Calculated properties

PuTe (Fm-3m, #225), Y_{Pu}, 1 of 16 replaced by DFT-r2SCAN => substitutional energy 0.42 eV
In3PAs2 (P3m1, #156), neutral V_{In} (site 6 of 6), 48-atom host supercell, chemical potentials taken from the elemental phases by DFT-PBEsol (remark: doubtful) => formation energy 3.00 eV
Co4Pd (R-3m, #166) by optB88-vdW (remark: doubtful: it includes the strain energy of another functional's geometry) => heat of formation 0.10 eV per atom
Pt3Ni7 (Pmm2, #25) by DFT-PBEsol => total magnetic moment per atom 0.53 μB per atom
Rb2MgCl2I2 (I4/mmm, #139) by r2SCAN+rVV10 => volume per atom 33.0 A^3/atom
Sr2Zn3Ga4Si (P-4m2, #115) by optB88-vdW => electronic DOS in a window of about ±0.4 eV centered on the Fermi energy 0.322 states/eV per atom
Mg2Au9Ag (P4/mmm, #123), neutral Ag_{i}, 48-atom host supercell, chemical potentials taken from the elemental phases by OFR2 (remark: doubtful: it includes the strain energy of another functional's geometry) => formation energy 2.74 eV
TaSn2S4Se2 (Cm, #8), two-dimensional crystal, 2L by rVV10 => cleavage energy 0.37 J/m2